We ran r²SCAN+rVV10 on t-phase HfO2 (P42/nmc) with 6.25% Mg (cation-site basis) and 3.12% compensating O vacancies (O-site basis) (ε_xx = ε_yy = +2% referred to the polar phase's (001) plane, this phase's own lowest-energy orientation, one SQS realization, Hf30Mg2O62) (remark: not checked against measurements; the tetragonal cell is distorted, and is tetragonal only on average) and found that its shortest cell edge in the pseudocubic setting is 5.011 Å, its intermediate pseudocubic lattice constant is 5.124 Å and its maximum pseudocubic lattice parameter is 5.308 Å.

We ran ωB97M-V/SMD//B3LYP-D4 with no outer waters on the water-solvated [B(C2H3O2)(OH)2] complex (trigonal planar, singlet, ligand bound by 1 carboxyl O; ligand, in any protonation state: acetate) and found that its net atomic charge of boron from intrinsic atomic orbitals is 1.01 e, its intrinsic atomic orbital charge on the acetate ligand is -0.37 e, its mean IAO partial charge on the OH ligands is -0.32 e and its IAO partial charge of the most positively charged hydrogen atom is 0.427 e.

When the gas-phase ion-pair formation e⁻ + GaMe2(NEt2) → GaMe2⁻ + NEt2⁺ (rearranged) + e⁻ is calculated with ωB97M-V//ωB97X-D3(BJ) (remark: not checked against measurements), the minimum energy thermochemically required for the reaction at 0 K is 7.48 eV.

We ran LAK ΔSCF on r²SCAN geometries on an In atom (with a share of the trapped electrons; neighbours O at 2.19, 2.21, 2.27 and 2.40 Å; nearest metal Zn at 3.09 Å; 2.66 Å from the defect) at interstitial H (charge -1; as a hydroxyl; nearest metals Ga at 2.3 Å, Ga at 2.4 Å, Zn at 2.4 Å, In at 2.6 Å and Zn at 2.7 Å) in InGaZnO4 (amorphous) (remark: not checked against measurements; a learned potential made the glass; it may ionize in a larger cell; metals trap two of the electrons, and in HSE06 such forms are almost never as stable as charge +1; includes a lasting rearrangement of the glass; without the cell's charged background, about 0.2 eV higher per unit of positive charge) and found that its core-electron binding energy shift ΔCEBE of In 3d from the In mean in the defect-free film is -0.68 eV.

When a Ge atom (in Br2Ge; bonded to 2 Br, and to 3 Cu of the surface) of reacted GeBr4 (split into Br2Ge (on Cu) and 2 × Br (on Cu)) on pristine Cu(111) (adsorbate coverage of 1.14 per nm²) is calculated with PBEsol ΔSCF on r²SCAN+rVV10 geometries (remark: its lab check passed, but had no case like this; a 3p hole stands in for the 3d one; other products may be lower), the Ge 3d5/2 core-level binding energy relative to E_F (calibrated against one experimental peak) is 29.66 eV.

When the etch reaction ZrF4(s) + 4 C2H6(g) → Zr(C2H5)4(g) + 4 HF(g) of bulk ZrF4 crystal (C2/c) is calculated with HSE06-D3(BJ)//r²SCAN+rVV10 (remark: only r2SCAN+rVV10 has a lab check's verdict), the overall reaction energy per removed atom is 12.13 eV.

We ran non-spin-polarized r²SCAN+rVV10//rev-vdW-DF2 in VASP on the reaction CH3CH2CH2CH2* → CH3CH2CHCH2* + H* on Ir(111) (remark: the same calculation in rev-vdW-DF2 missed its lab check; these minima needn't be the lowest) and found that its intrinsic forward barrier from the minimum immediately before the transition state is 0.392 eV and its reverse barrier height measured from the first local minimum past the saddle point is 0.581 eV.

When a surface N atom (bonded to 2 Si, and to Hf of the adsorbate; level with the adsorbate-free surface's top heavy atom; one of 2 alike) beside reacted HfCl4 (split into Cl2Hf (on N and Si) and 2 × Cl (on Si)) on adsorbate-free β-Si3N4(10-10) (adsorbate coverage of 0.76 per nm²) is calculated with r²SCAN on r²SCAN+rVV10 geometries (remark: other products may be lower), the net Bader charge of the nitrogen atom in the ground state is -2.04 e, the final-state Bader charge of N, including the core-hole charge is -1.58 e and the initial-state N 1s CLS range over like atoms (max − min) is 0.10 eV.

We ran harmonic transition-state theory on rev-vdW-DF2 on the reaction Ru(Me-amd)2(CO)* → Ru(Me-amd)2* + CO* on Ru(10-11) (Me-amd: N,N'-dimethylacetamidinate) (remark: this method missed its lab check on barriers) and found that its log10 k_fwd (s⁻¹) at 200 °C is 10.6, its log10 k_fwd (s⁻¹) at 300 °C is 11.1, its log10 k_fwd (s⁻¹) at 400 °C is 11.4 and its base-10 logarithm of the per-site reverse rate constant in s⁻¹ at 300 °C and unit coverages is 5.9.

We ran r²SCAN-D4//PBE0-D3(BJ) on the gas-phase reaction GaMe3(NHMe2) → GaMe3 + HNMe2 (remark: this method missed its lab check) and found that its BDE at 298 K is 86.0 kJ mol⁻¹.

When the reaction O-[C5H13O2Si]* + HfCp2Me2 → O-Hf(C5H5)2Me* + [C5H13O2Si]Me (HfCp2Me2 = bis(cyclopentadienyl)dimethylhafnium) at a full inhibitor layer of trimethoxy(propyl)silane (bound by Si(nPr)(OMe)3 + H* → SiC5H13O2* + CH4O; 2.8 per nm²), less one molecule per cell, on amorphous SiO2 with 4.1 OH/nm² (slab cell with a surface area of 1.45 nm²) is calculated with r²SCAN+rVV10 (remark: not checked against measurements; one patch of a glass that a learned potential made; the slab has a lower form), the reaction energy with the products still adsorbed, referenced to the separated reactants is -0.39 eV and the net reaction energy with reactants and products at infinite separation is -0.37 eV.

We ran binary-encounter-Bethe (BEB) theory on Hartree-Fock orbitals with an ωB97M-V threshold on gaseous Nb(NtBu)H3 (name: (tert-butylimido)trihydridoniobium) (remark: not checked against measurements; Hartree-Fock's electronic state may differ from DFT's) and found that its total electron-impact ionization cross section at 10 eV is 0.0615 Å², its total electron-impact ionization cross section at 12 eV is 0.605 Å², its total electron-impact ionization cross section at 15 eV is 2.57 Å², its total electron-impact ionization cross section at 20 eV is 6.87 Å², its total electron-impact ionization cross section at 30 eV is 12.8 Å² and its total electron-impact ionization cross section at 50 eV is 17.5 Å².